Computed values

NbCo2Ti [Fm-3m, cubic] | HSE | second-order elastic constant C44 100.4 GPa | maximum spin magnetic moment on a single atom 1.824 Bohr magnetons | Voigt-Reuss-Hill Poisson ratio ν_VRH 0.281 | longitudinal wave velocity of the polycrystalline aggregate 6.118 km/s | polycrystalline transverse sound velocity 3.378 km/s | elastic-constant Debye temperature T_D 461.9 K
CaPS3 [R-3, rhombohedral] | PET-OMAD-S+D3(BJ) (machine-learned potential) | second-order elastic constant C44 11.90 GPa | Voigt-Reuss-Hill Poisson ratio ν_VRH 0.284